| formula | space group | case | functional | remark | result |
|---|---|---|---|---|---|
| HfZrC | P3m1 | neutral carbon vacancy (V(C)), pure-element reservoirs, 27-atom supercell | MACE-MPA-0 (machine-learned potential) | - | defect formation enthalpy ΔHf 2.41 eV |
| SrAgSi | P63/mmc | neutral Ag-on-Si antisite, 24-atom cell, from the pure elements | DFT (PBEsol) | - | defect formation enthalpy ΔHf 0.38 eV |
| Sc2NiGa | - | (110) film, about 9 Å thick (on the ordered crystal's own axes), with Pd for the outermost Ni | r2SCAN meta-GGA | - | work function 3.84 eV |
| Sr2LaNbN4 | Pmn21 | neutral niobium vacancy (V(Nb)), supercell of 32 atoms | r2SCAN meta-GGA | - | total magnetic moment per cell 5 Bohr magnetons |
| RuIrCuAl | P4mm | (110) surface, 10.1 Å film | vdW-DF3-opt1 | doubtful: it includes the strain energy of another functional's geometry | specific surface energy 2.29 J m-2 |
| Cd2SnGeAs4 | I-42m | (100) slab, 8.8 Å thin film | HSE06 hybrid DFT | - | valence band maximum below the vacuum level 5.12 eV |
| V2NbMoTe8 | Pmm2 | Sn substituting for V (site 1 of 2), 1 in 4 | rVV10 | doubtful | total magnetic moment per cell 3.82 Bohr magnetons |
| Y2VO5 | C2/c | - | DFT (PBEsol) | - | E_form -3.17 eV/atom |
| In3SbS6 | P21/m | substitutional hafnium on the antimony site (Hf(Sb)), on 1 of 4 sublattice sites | HSE06 hybrid DFT | - | computed widest DOS gap near the Fermi level EF 1.377 eV; computed E_LUMO − E_HOMO 0.000 eV |
| ScSe2 | - | substitutional zirconium on the scandium site (Zr(Sc)) in a sheet, on 1 of 12 sublattice sites | SevenNet-l3i5 (machine-learned potential) | - | energy of substitution 0.31 eV |
| PdZn5 | Cmmm | (010) slab, 17.3 Å thin film | N12 | doubtful: it includes the strain energy of another functional's geometry | specific surface energy 1.23 J m-2 |
| GdMn2Si2 | I4/mmm | - | HSE03 | - | density of electronic states g(E) within roughly 0.2 eV on either side of the Fermi level 0.354 states/eV per atom; DOS spin polarization near EF -11.47 %; maximum site-projected spin moment 7.112 Bohr magnetons |